{"compound": "CaCo2CO", "space_group": "Fmmm", "system": "at 2 GPa", "method": "PBE", "longest distance from Ca to its first shell of neighbours [Å]": 3.034, "change in volume [%]": -3.461}
{"compound": "Ca3CdO4", "space_group": "Cmmm, #65", "system": "-1% uniaxial strain along [100]", "method": "PBEsol", "longest distance from Ca to its first shell of neighbours [Å]": 2.384, "mean transverse strain [%]": 0.262}
{"compound": "Ca2Ag3Ga3", "space_group": "Pm", "system": "+1.5% biaxial strain in the (010) plane", "method": "PBE", "longest distance from Ca to its first shell of neighbours [Å]": 3.940, "strain normal to the (010) plane [%]": -1.068}
{"compound": "orthorhombic Ca2Si", "space_group": "Pnma", "system": "-3% uniaxial strain along [010]", "method": "PBEsol", "longest distance from Ca to its first shell of neighbours [Å]": 3.173, "mean transverse strain [%]": 1.115}
{"compound": "clinopyroxene calcium magnesium metasilicate", "system": "+2% biaxial strain in the (001) plane", "method": "LDA", "longest distance from Ca to its first shell of neighbours [Å]": 2.772, "strain normal to the (001) plane [%]": -0.795}
{"compound": "CaMgHfGe2", "space_group": "Cmmm, #65", "system": "-2% biaxial strain in the (001) plane", "method": "PBEsol", "longest distance from Ca to its first shell of neighbours [Å]": 3.239, "strain normal to the (001) plane [%]": 1.464}
{"compound": "BaCaCu2O4", "space_group": "Amm2", "method": "PBE", "longest distance from Ca to its first shell of neighbours [Å]": 2.751}
{"compound": "orthorhombic Ca3NAs", "system": "+1.5% biaxial strain in the (010) plane", "method": "PBEsol", "longest distance from Ca to its first shell of neighbours [Å]": 2.410, "strain normal to the (010) plane [%]": -0.690}
{"compound": "orthorhombic calcium bromide", "method": "PBEsol", "longest distance from Ca to its first shell of neighbours [Å]": 2.891}
{"compound": "SrCaAsI", "space_group": "Pmm2, #25", "method": "r2SCAN", "longest distance from Ca to its first shell of neighbours [Å]": 2.793}
{"compound": "CaCeCuO4", "space_group": "Aem2, #39", "system": "-1% biaxial strain in the (001) plane", "method": "LDA", "longest distance from Ca to its first shell of neighbours [Å]": 2.660, "strain normal to the (001) plane [%]": 0.935}
{"compound": "Ca5CdO6", "space_group": "Cm", "system": "-0.75% uniaxial strain along [100]", "method": "PBEsol", "longest distance from Ca to its first shell of neighbours [Å]": 2.389, "mean transverse strain [%]": 0.230}
{"compound": "CaAgZn", "space_group": "C2/m, #12", "system": "+1.5% biaxial strain in the (001) plane", "method": "PBEsol", "longest distance from Ca to its first shell of neighbours [Å]": 3.844, "strain normal to the (001) plane [%]": -1.462}
{"compound": "calcium magnesium silicide", "space_group": "Pnma, #62", "system": "-2.25% biaxial strain in the (001) plane", "method": "PBEsol", "longest distance from Ca to its first shell of neighbours [Å]": 3.390, "strain normal to the (001) plane [%]": 1.504}
{"compound": "CaMoO3", "space_group": "Cmcm", "method": "PBEsol", "longest distance from Ca to its first shell of neighbours [Å]": 2.523}
{"compound": "BaCaAu2Si2", "space_group": "Pmm2, #25", "method": "PBEsol", "longest distance from Ca to its first shell of neighbours [Å]": 3.384}